Simulation summary

| compound | space group | system | functional | remark | result |
|---|---|---|---|---|---|
| gaseous FeF | - | name: iron monofluoride | CCSD(T)//ωB97X-D3(BJ) | not checked against measurements; a ground state's spin is unsure | IE_v 8.36 eV; adiabatic ionisation energy 8.25 eV; VEA 1.41 eV; adiabatic electron affinity Eea 1.43 eV |
| InGaZnO4 in the amorphous phase | - | O atom (bonded to 2 In and 2 Ga; 3.05 Å from the defect) at interstitial H (charge -1; as H on metal; nearest metals Ga at 1.6 Å, Zn at 2.9 Å, Ga at 3.2 Å, In at 3.2 Å and Ga at 3.3 Å) | DFT (r2SCAN) | not checked against measurements; a learned potential made the glass; usually not the lowest form at this charge; without the cell's charged background, about 0.2 eV higher per unit of positive charge; with the core hole its sign may differ | O 1s BE shift (initial state only) vs. mean O BE of the defect-free film 0.33 eV; ΔEB(O 1s, initial state) with respect to the same site in the defect-free cell -0.27 eV |
| single Ru adatom on Co_1ML/Ru(0001) (pseudomorphic) | - | - | DFT (PBEsol) | the same calculation in r2SCAN+rVV10 missed its lab check on metal adatoms; the adatom is metastable, as it's lower once it enters or rearranges the surface; it's partly embedded in the top layer; functionals disagree on its spin; the added element's arrangement is assumed | adsorption energy referenced to the isolated gas-phase atom (negative if bound) -6.259 eV |
| orthorhombic Si2ON2 | Cmc2_1 | Mo substitutional on Si (Mo_Si) | hybrid DFT (HSE06) | less sure for a partly filled d or f shell; the host's gap may be too narrow | double donor level (+/2+) above Ev 0.90 eV; double donor level (+/2+) below Ec 5.69 eV; donor level (0/+) above Ev 2.32 eV; donor level (0/+) below Ec 4.27 eV; acceptor level (−/0) above Ev 4.82 eV; acceptor level (−/0) below Ec 1.77 eV |
| gas-phase fragmentation [InCl2(OH)]⁺ → [InCl2]⁺ + OH | - | - | ωB97M-V//ωB97X-D3(BJ) | not checked against measurements | D(0 K) 0.95 eV |
| aqueous cleavage of the Si-N bond of Si(NHSiH3)2F-NHSiH3 (a cluster model of silicon nitride) by NH2OH (by its O) | - | associative pathway, 3 additional explicit waters, etchant concentration 1 mol/L | ωB97M-V/SMD//B3LYP-D4 | this method missed its lab check | electronic complexation energy (reactant complex minus separated reactants) -31.3 kJ/mol; TS1 electronic energy relative to the free reactants (Si-O bond forms) -16.8 kJ/mol; electronic energy change from the separated reactants to the first intermediate (adduct) -50.2 kJ/mol; electronic energy of the hydrogen-transfer transition state (TS2) referenced to the infinitely separated reactants 4.2 kJ/mol; E_elec rel. to isolated reactants (2nd intermediate, adduct) -42.5 kJ/mol; electronic energy of the adduct (third intermediate) referenced to the infinitely separated reactants -47.7 kJ/mol |
| hexagonal WC | P-6m2 | free-standing 0.61 nm diameter [0001] nanowire, 8 atoms per unit cell, composition W4C4 | RPBE on rescaled r2SCAN geometries | partly reconstructed from the ideal cut; functionals differ widely on its moments | density of states at the Fermi level 0.440 states/(eV atom) |
| amorphous SiO2 with 4.1 OH per nm² | - | etch step (*O)2Si(OH)2 + HF(g) + H2O(g) → (*O)SiF(OH)2 + *OH + H2O(g) (HF breaking the Si-O back bond, with H2O as the proton's relay), at a site where one Si atom starts bonded to O at 1.60, O at 1.63, O at 1.64, O at 1.64 Å, 1.45 nm² cell | r2SCAN+rVV10 | one patch of a glass that a learned potential made; one site of one small amorphous model; the surface is metastable, as it has a lower form | lower bound on the imaginary frequency of the first-order saddle point 339 cm^-1 |